{"compound": "gaseous tetramethoxotitanium (Ti(OMe)4)", "system": "Ti atom (bonded to 4 O), isolated molecule", "method": "r2SCAN+rVV10", "Ti–O bond length [angstrom]": 1.80}
{"compound": "(111)-oriented TiN with O on every N site of the next growth layer and H attached to one of every three such O atoms", "system": "surface Ti atom (bonded to 2 O and 3 N, and to O of the adsorbate; 1.1 Å below the adsorbate-free surface's top heavy atom; one of 3 alike) beside reacted OH (split into O (on Ti) and H2O (with OH from the slab, with no bond to the surface)), coverage 1.08 per nm²", "method": "r2SCAN+rVV10", "remark": "an idealized termination; other products may be lower", "Ti–O bond length [angstrom]": 1.96, "shortest Ti–N bond [angstrom]": 2.12, "max. Ti-N bond distance [angstrom]": 2.14, "Ti–O bond length to the adsorbate [angstrom]": 1.96}